Computed values

CsYTe2 (P6_3/mmc, hexagonal) / HSE06 / calculated smallest direct gap: 2.810 eV
Cd2Sn2AsP3 (C2, monoclinic) / HSE06 / lowest optical phonon at the zone centre (negative if imaginary): 57.59 cm⁻¹
Fe2CrCSn (P4/mmm), +1.5% uniaxial strain along [001] / HSE06 (remark: doubtful) / volume: 14 Å³/atom
Al2Ga2P3As (P3m1, trigonal) / BEEF-vdW / volume: 22 Å³/atom
AlSn2GeC3N (Pm) / HISS / volume: 13 Å³/atom
cubic calcium metasilicate perovskite (Pm-3m, cubic), +3% equibiaxial strain in (110) / r2SCAN / lowest optical phonon at the zone centre (negative if imaginary): 173.5 cm⁻¹ / mean electronic relative permittivity: 3.582 / long-wavelength refractive index (mean over directions): 1.893; vs observed: unstrained CaSiO3 (wollastonite, P-1): refractive index = 1.632 (at 589 nm, single listed value)
Ti2CuAs4 (P-4m2) / PBEsol / volume: 16 Å³/atom
Ca6SnPbNF (F-43m, cubic) / PBEsol (remark: without LO-TO splitting) / highest zone-center phonon frequency: 422 cm-1